DFT results

We ran r²SCAN on Zr3Ta [Pmmn] and found that its abs. cross section per particle volume (small sphere in water, 400–700 nm) is 14 μm²/μm³ and its abs. cross section per particle volume (small sphere in water, 700–1350 nm) is 4.3 μm²/μm³.
When In7Ga2 [P-31m] is calculated with r²SCAN, the abs. cross section per particle volume (small sphere in water, 400–700 nm) is 5.8 μm²/μm³ and the abs. cross section per particle volume (small sphere in water, 700–1350 nm) is 2.0 μm²/μm³.
We ran r²SCAN on Ta₂Nb₃Ru₂ [C2/m, #12] and found that its abs. cross section per particle volume (small sphere in water, 400–700 nm) is 10 μm²/μm³ and its abs. cross section per particle volume (small sphere in water, 700–1350 nm) is 3.3 μm²/μm³.
We ran r²SCAN+rVV10 on NaSbPo₂ [C2/c, #15] and found that its abs. cross section per particle volume (small sphere in water, 400–700 nm) is 14 μm²/μm³ and its abs. cross section per particle volume (small sphere in water, 700–1350 nm) is 2.6 μm²/μm³.
We ran r²SCAN on Mg₄NiIrIn₂ [P6̄m2, #187] and found that its abs. cross section per particle volume (small sphere in water, 400–700 nm) is 19 μm²/μm³ and its abs. cross section per particle volume (small sphere in water, 700–1350 nm) is 6.4 μm²/μm³.
We ran r²SCAN+rVV10 on BaLa3Te4 [Cmmm] and found that its abs. cross section per particle volume (small sphere in water, 400–700 nm) is 12 μm²/μm³ and its abs. cross section per particle volume (small sphere in water, 700–1350 nm) is 26 μm²/μm³.
We ran r²SCAN+rVV10 on Y4AsTe3 [Cmmm] and found that its abs. cross section per particle volume (small sphere in water, 400–700 nm) is 16 μm²/μm³ and its abs. cross section per particle volume (small sphere in water, 700–1350 nm) is 17 μm²/μm³.
We ran r²SCAN+U on Sr3Mn2GaO9 [P-3m1] and found that its abs. cross section per particle volume (small sphere in water, 400–700 nm) is 8.8 μm²/μm³ and its abs. cross section per particle volume (small sphere in water, 700–1350 nm) is 2.1 μm²/μm³.
When Pd₂Ag₅Au₂ [P1̄, #2] is calculated with r²SCAN, the abs. cross section per particle volume (small sphere in water, 400–700 nm) is 27 μm²/μm³ and the abs. cross section per particle volume (small sphere in water, 700–1350 nm) is 4.7 μm²/μm³.
When Rb₃Y₂HfS₆ [C2/m, #12] is calculated with r²SCAN+rVV10, the abs. cross section per particle volume (small sphere in water, 400–700 nm) is 2.2 μm²/μm³ and the abs. cross section per particle volume (small sphere in water, 700–1350 nm) is 5.3 μm²/μm³.
When La2PtSe [P63/mmc] is calculated with r²SCAN+rVV10, the abs. cross section per particle volume (small sphere in water, 400–700 nm) is 12 μm²/μm³ and the abs. cross section per particle volume (small sphere in water, 700–1350 nm) is 13 μm²/μm³.
When Sc₂GaSn₃ [I4₁/amd, #141] is calculated with r²SCAN, the abs. cross section per particle volume (small sphere in water, 400–700 nm) is 14 μm²/μm³ and the abs. cross section per particle volume (small sphere in water, 700–1350 nm) is 4.1 μm²/μm³.
We ran r²SCAN on Y5ZrRu6 [Immm] and found that its abs. cross section per particle volume (small sphere in water, 400–700 nm) is 17 μm²/μm³ and its abs. cross section per particle volume (small sphere in water, 700–1350 nm) is 8.8 μm²/μm³.
When BaPd3Si [Imma] is calculated with r²SCAN, the abs. cross section per particle volume (small sphere in water, 400–700 nm) is 18 μm²/μm³ and the abs. cross section per particle volume (small sphere in water, 700–1350 nm) is 7.1 μm²/μm³.
When Zr₆CuP₂ [P6̄2m, #189] is calculated with r²SCAN, the abs. cross section per particle volume (small sphere in water, 400–700 nm) is 15 μm²/μm³ and the abs. cross section per particle volume (small sphere in water, 700–1350 nm) is 4.4 μm²/μm³.
We ran r²SCAN on YSc3Pt2 [Pmc21] and found that its abs. cross section per particle volume (small sphere in water, 400–700 nm) is 20 μm²/μm³ and its abs. cross section per particle volume (small sphere in water, 700–1350 nm) is 6.5 μm²/μm³.
We ran r²SCAN on SrMg₇Zn₅ [Imm2, #44] and found that its abs. cross section per particle volume (small sphere in water, 400–700 nm) is 9.8 μm²/μm³ and its abs. cross section per particle volume (small sphere in water, 700–1350 nm) is 2.4 μm²/μm³.
When BaAu₄ [C2/m, #12] is calculated with r²SCAN, the abs. cross section per particle volume (small sphere in water, 400–700 nm) is 24 μm²/μm³ and the abs. cross section per particle volume (small sphere in water, 700–1350 nm) is 8.1 μm²/μm³.
When Sc4AgZn2Ga [R-3m] is calculated with r²SCAN, the abs. cross section per particle volume (small sphere in water, 400–700 nm) is 17 μm²/μm³ and the abs. cross section per particle volume (small sphere in water, 700–1350 nm) is 7.6 μm²/μm³.
We ran r²SCAN on PdHg₄ [Im3̄m, #229] and found that its abs. cross section per particle volume (small sphere in water, 400–700 nm) is 28 μm²/μm³ and its abs. cross section per particle volume (small sphere in water, 700–1350 nm) is 3.3 μm²/μm³.
We ran r²SCAN on Ca₂IrIn₈ [P4/mmm, #123] and found that its abs. cross section per particle volume (small sphere in water, 400–700 nm) is 15 μm²/μm³ and its abs. cross section per particle volume (small sphere in water, 700–1350 nm) is 3.0 μm²/μm³.
We ran r²SCAN on WPt₈Zn₂ [C2/m, #12] and found that its abs. cross section per particle volume (small sphere in water, 400–700 nm) is 9.3 μm²/μm³ and its abs. cross section per particle volume (small sphere in water, 700–1350 nm) is 3.4 μm²/μm³.
When CaPd₆Sn₆ [Immm, #71] is calculated with r²SCAN, the abs. cross section per particle volume (small sphere in water, 400–700 nm) is 16 μm²/μm³ and the abs. cross section per particle volume (small sphere in water, 700–1350 nm) is 4.9 μm²/μm³.
When ScMg2Cu [I4/mmm] is calculated with r²SCAN, the abs. cross section per particle volume (small sphere in water, 400–700 nm) is 26 μm²/μm³ and the abs. cross section per particle volume (small sphere in water, 700–1350 nm) is 5.7 μm²/μm³.